Crystal, System, Method, Remark, "Infrared intensity (per cell, field normal to the surface) [km/mol]"
α-cristobalite SiO2(101) with 4.9 single silanols per nm², "band of the rock of CH3 bonded to N (mixed with the antisymmetric deformation of CH3 bonded to N; the highest in wavenumber of 3 such; one mode per cell) at the reacting site after the step O-H* + Mo(NtBu)2(NMe2)2 → O-Mo(NtBu)2(NMe2)* + HNMe2, 1.6 nm² cell", r2SCAN+rVV10, not checked against measurements; the product may have lower forms, 3.5